Computed values

rock-salt CaSe(001), 14.7 Å film | DFT (r2SCAN) | mean distance to the closest neighbouring atom: 2.943 Å | film thickness (nucleus to nucleus): 11.99 Å | minimum distance between any two atoms: 2.901 Å
MnP-type PtGe(100) [Pnma, #62], 11.4 Å film | DFT (LDA) | mean distance to the closest neighbouring atom: 2.460 Å | film thickness (nucleus to nucleus): 10.53 Å | minimum distance between any two atoms: 2.417 Å
RuAsP [Pmn21], (100) surface, 5.8 Å film | DFT-PBEsol | mean distance to the closest neighbouring atom: 2.300 Å | film thickness (nucleus to nucleus): 4.345 Å | minimum distance between any two atoms: 2.246 Å
ordered W0.5Mo0.5(010) [Cmmm, #65], 11.1 Å film | DFT-PBEsol | mean distance to the closest neighbouring atom: 2.663 Å | film thickness (nucleus to nucleus): 8.743 Å | minimum distance between any two atoms: 2.645 Å
LiInS2, (11-20) slab, about 8 Å thick (on the ordered crystal's own axes), with Se for the outermost S | DFT-PBEsol | mean distance to the closest neighbouring atom: 2.477 Å | vertical distance between the top and bottom atoms: 6.760 Å | minimum distance d_min from a substitution site to any atom in the rest of the slab: 2.520 Å
ReTe2(110) [Pa-3, #205], 9.2 Å film | DFT-PBEsol | mean distance to the closest neighbouring atom: 2.618 Å | film thickness (nucleus to nucleus): 8.495 Å | minimum distance between any two atoms: 2.542 Å
RuIr [P-3m1], (10-10) surface, 7.0 Å film | DFT-PBEsol | mean distance to the closest neighbouring atom: 2.588 Å | film thickness (nucleus to nucleus): 5.212 Å | minimum distance between any two atoms: 2.559 Å
ZrGeO4, (001) film, about 10 Å thick, with S for the outermost O | DFT-PBEsol | mean distance to the closest neighbouring atom: 1.915 Å | vertical distance between the top and bottom atoms: 11.08 Å | minimum distance d_min from a substitution site to any atom in the rest of the slab: 2.182 Å
KMgBi, (100) slab, about 7 Å thick (on the ordered crystal's own axes), with In for the outermost K | DFT-PBEsol | mean distance to the closest neighbouring atom: 3.012 Å | vertical distance between the top and bottom atoms: 5.341 Å | minimum distance d_min from a substitution site to any atom in the rest of the slab: 3.305 Å
C14 SrMg2 [P63/mmc], (10-10) surface, 11.1 Å film | DFT-PBEsol | mean distance to the closest neighbouring atom: 3.292 Å | film thickness (nucleus to nucleus): 9.217 Å | minimum distance between any two atoms: 3.109 Å
ordered Hf0.5Zr0.5O2(100) [I-4m2, #119], 8.0 Å film | DFT-PBEsol | mean distance to the closest neighbouring atom: 1.990 Å | film thickness (nucleus to nucleus): 6.264 Å | minimum distance between any two atoms: 1.929 Å
GaAl2AsSb2 [P3m1], (11-20) surface, 6.4 Å film | DFT-PBE | mean distance to the closest neighbouring atom: 2.578 Å | film thickness (nucleus to nucleus): 4.976 Å | minimum distance between any two atoms: 2.450 Å
GaSb(100) [I-4m2, #119], 16.6 Å film | DFT-PBE | mean distance to the closest neighbouring atom: 2.855 Å | film thickness (nucleus to nucleus): 14.33 Å | minimum distance between any two atoms: 2.831 Å
rutile VO2 [P42/mnm], (100) surface, 6.8 Å film | DFT-PBEsol | mean distance to the closest neighbouring atom: 1.822 Å | film thickness (nucleus to nucleus): 6.469 Å | minimum distance between any two atoms: 1.771 Å
B2 ScAg(110), 12.2 Å film | DFT-PBE | mean distance to the closest neighbouring atom: 2.913 Å | film thickness (nucleus to nucleus): 9.656 Å | minimum distance between any two atoms: 2.863 Å
ordered Cd0.5Zn0.5S(11-20) [P3m1, #156], 7.9 Å film | DFT (r2SCAN) | mean distance to the closest neighbouring atom: 2.339 Å | film thickness (nucleus to nucleus): 6.582 Å | minimum distance between any two atoms: 2.250 Å
Au3In [I4/mmm], (100) surface, 8.3 Å film | DFT-PBEsol | mean distance to the closest neighbouring atom: 2.862 Å | film thickness (nucleus to nucleus): 6.556 Å | minimum distance between any two atoms: 2.810 Å
hcp Hf(11-20), 6.4 Å film | DFT-PBE | mean distance to the closest neighbouring atom: 3.014 Å | film thickness (nucleus to nucleus): 4.501 Å | minimum distance between any two atoms: 3.014 Å
HfNbCN(110) [P4/mmm, #123], 9.0 Å film | DFT-PBE | mean distance to the closest neighbouring atom: 2.163 Å | film thickness (nucleus to nucleus): 6.962 Å | minimum distance between any two atoms: 2.045 Å
HfTiVN3(11-20) [P3m1, #156], 9.2 Å film | DFT-PBE (remark: doubtful) | mean distance to the closest neighbouring atom: 2.031 Å | film thickness (nucleus to nucleus): 7.818 Å | minimum distance between any two atoms: 1.885 Å
4H-SnS2 [P63mc, #186], two-dimensional crystal, 1 layer | PBE+D3(BJ) | mean distance to the closest neighbouring atom: 2.587 Å | vertical distance between the top and bottom atoms: 2.972 Å | lattice parameter a: 3.668 Å
wurtzite-derived MgGeN2(010), 16.6 Å film | DFT-PBEsol | mean distance to the closest neighbouring atom: 1.893 Å | film thickness (nucleus to nucleus): 15.21 Å | minimum distance between any two atoms: 1.748 Å
PdPtTe2 [C2/m], (001) surface, 20.3 Å film | DFT-PBE | mean distance to the closest neighbouring atom: 2.602 Å | film thickness (nucleus to nucleus): 20.96 Å | minimum distance between any two atoms: 2.558 Å
TiTaSi4(010) [P21/m, #11], 5.3 Å film | DFT (LDA) | mean distance to the closest neighbouring atom: 2.462 Å | film thickness (nucleus to nucleus): 3.797 Å | minimum distance between any two atoms: 2.355 Å